Computed values

Calculations on a P atom (bonded to 3 C) of gaseous triethylphosphine (PEt3) (molecule in vacuo) with RPBE ΔSCF on r2SCAN+rVV10 geometries yield a binding energy Eb of the phosphorus 2p3/2 level with respect to the vacuum level on a scale anchored to one measured peak of 135.30 eV and a P 2p3/2 binding energy shift relative to P bonded to 3 H in gas-phase PH3 of -1.74 eV.

With r2SCAN-D4/SMD//B3LYP-D4, we obtain for the aqueous cleavage of the Si-H bond of Si(AsH2)(SiH3)(OH)-H (a cluster model of silicon with arsenic) by HF2⁻ (associative pathway, 3 additional explicit waters, etchant concentration 1 mol/L) (remark: this method missed its lab check; the change with temperature is unreliable) a decadic logarithm of the Eyring–Polanyi rate per bond in s⁻¹ at 80 °C with etchant at 1 mol dm⁻³ of 4.8.

Calculations on Zn(i) in 4H-silicon carbide (4H host, orientation-averaged, 1×10²⁰ defects per cm³ in charge state +2, scattering by free electrons and holes omitted) with PBEsol (partly with r2SCAN force constants) + T-matrix and Boltzmann transport (remark: the same calculation in r2SCAN missed its lab check on dopants that give free carriers; the defect's scattering is probably a little low) yield a kL (T = 300 K, boundary scattering length 20 nm) of 22.6 W/(m·K), a kL (T = 300 K, boundary scattering length 100 nm) of 45.1 W/(m·K) and a kL (T = 300 K, boundary scattering length 1000 nm) of 77.5 W/(m·K).

Calculations on an isolated pair of neutral He and Xe atoms (lowest electronic state found, relative to the separate atoms) with scalar-relativistic LDA (remark: the same calculation in r2SCAN missed its lab check on noble gases' repulsion below 80 eV) yield a two-body interaction energy at 2.4 Å separation of 0.289 eV, a two-body interaction energy at 2.6 Å separation of 0.113 eV, a two-body interaction energy at 2.8 Å separation of 0.032 eV, a two-body interaction energy at 3 Å separation of -0.001 eV and a two-body interaction energy at 3.25 Å separation of -0.013 eV.

Calculations on the Mo(C6H6)2 adsorption complex on OH-covered amorphous HfO2, with 6.7 OH groups/nm² (molecularly adsorbed at 0.84 per nm²) with r2SCAN+rVV10 (remark: one small patch, and a learned potential made the glass) yield a shortest nonbonded H···Hf distance between adsorbate H and surface Hf of 2.89 angstrom and a largest adsorption-induced change in Mo-C bond length of 0.031 angstrom.

With r2SCAN+rVV10, we obtain for the band of the Ge-Si stretch of SiH bonded to two Cl and Ge (one mode per cell) at the reacting site after the step SiH2Cl2(g) → SiHCl2* + H* (at two bonded surface atoms (bare Ge and bare Ge)) on otherwise H-terminated Ge(110) (A_cell = 1.4 nm²) (remark: not checked against measurements; this method's intensities are noisy on Si and Ge, and weak ones by twofold or more; the product may have lower forms) a per-cell infrared absorption intensity for light polarized normal to the surface of 0.1 km/mol.

With DFT-r2SCAN, we obtain for an Mg atom inserted into amorphous Ta36Si14N50 (relaxed from the largest voids, site-averaged) (remark: a learned potential made the glass) a net Bader charge on Mg in the relaxed resting position of 1.71 e, a volume enclosed by the zero-flux surfaces around Mg at its equilibrium site of 5.1 Å^3, a magnetic moment of Mg at rest of 0.0 μ_B and a minimum interatomic distance to Mg at its resting site of 2.02 angstrom.

Calculations on the gas-phase dissociation MoOCl(NMe2)⁺ → MoCl(NMe2)⁺ + O with ωB97M-V//ωB97X-D3(BJ) (remark: not checked against measurements) yield a dissociation energy D_0 of 5.85 eV.

Calculations on the gas-phase dissociation CHBr2⁻ → CHBr + Br⁻ with ωB97M-V//ωB97X-D3(BJ) (remark: not checked against measurements; a ground state's spin is unsure) yield a dissociation energy D_0 of 1.36 eV.

With rev-vdW-DF2, we obtain for an ordered monolayer of the thiol C11H24OS (R-SH → RS* + ½ H2, R = 11-hydroxyundecyl) on clean Mo(110) (coverage 4.09 molecules nm⁻², 2 per surface cell) (remark: this kind of calculation missed its lab check) a molecular layer thickness, taken as the vertical distance from the uncoated surface's top atom to the layer's top atom, H not counted of 12.9 angstrom.

With ωB97M-V//ωB97X-D3(BJ), we obtain for the gas-phase reaction SiCl(CH3)3 + Si(NH2)(OSiH3)3 → Si(CH3)3(NHSi(OSiH3)3) + HCl (second reactant: a molecular model of an amino group on oxide; surface modeled: silicon oxynitride) (remark: not checked against measurements) a ΔHTS (298 K, singlet, step 2 of 2, vs. separated reactants) of 10.6 kJ mol⁻¹.

Calculations on gaseous SnMe3(NHtBu)⁻ (doublet, anion of: (tert-butylamido)trimethyltin) with ωB97X-D3(BJ) (remark: the ion is at best metastable) yield a highest Hirshfeld spin population among the methyl ligands of 0.23 and a Hirshfeld spin population on the tert-butylamido ligand of 0.29.